Simulation summary

Formula; Symmetry; Case; Method; Remark; Result
K1 Pb1; I41/acd, tetragonal; -; r2SCAN; -; "electronic permittivity 11.6; ionic permittivity 5.16; refractive index 3.40; birefringence 0.115; reflectance below the gap 0.298; electronic polarisability 14.9 Å³ per formula unit"
Ir1 Mn1 O6 Sr1; P312, trigonal; 600 K; r2SCAN+U; -; "median speed (heat carriers along the best direction) 2.1 km/s; median lifetime (heat carriers along the best direction) 5.1 ps"
ordered Zr0.25Ti0.75N; Pm-3m, cubic; -; r2SCAN; without LO-TO splitting; highest zone-center phonon frequency 636 cm-1
Mn3 O2 Sb2 Sr2; I4/mmm, tetragonal; -; r2SCAN; -; "rms displacement along one axis at 298 K (Sr) 0.096 Å; rms displacement along one axis at 298 K (Mn) 0.098 Å; rms displacement along one axis at 298 K (Sb) 0.091 Å; rms displacement along one axis at 298 K (O) 0.100 Å"
As2 Nb1; C2/m, monoclinic; mobile electrons; r2SCAN with spin–orbit coupling; The undoped crystal's own electrons and holes change the coefficient by 10 μV/K or more up to 10²⁰ per cm³ at 300 K, up to 10²⁰ at 600 K and up to 10²⁰ at 900 K, and the second set's often at heavier doping and lower temperature too. Those values, of which some even have their sign reversed, hang on the overlap, and on giving electrons and holes the same relaxation time. r2SCAN can close a real gap. HSE06 gives these bands no gap; "Seebeck coefficient at 600 K (doping 1e+18 per cm³) -11 μV/K; Seebeck coefficient at 600 K (doping 1e+19 per cm³) -13 μV/K; Seebeck coefficient at 600 K (doping 1e+20 per cm³) -33 μV/K; Seebeck coefficient at 600 K (doping 1e+21 per cm³) -53 μV/K"
Ba2 In2 O5; P4/mmm, tetragonal; -; r2SCAN; -; static dielectric constant 32.8
Ga5 P3 Se3; Pmm2, orthorhombic; -; HSE06 with spin–orbit coupling; -; undoped Seebeck coefficient (900 K) -508 μV/K
lecontite (NH4NaSO4·2H2O); -; -; r2SCAN; signs depend on the cell's orientation; second-harmonic coefficient (d14) -0.14 pm/V